Calculated properties

LiTaOsSn (No. 216) | MS0 | E_f: -0.3 eV atom⁻¹
LiCdI3 (No. 12), -1.6% uniaxial strain along [100] | rev-vdW-DF2 | computed band-gap energy: 2.3 eV